Task: estimate the PBE0 result for Cs2HfF6 (P-3m1).
Answer: formation enthalpy -3.60 eV/atom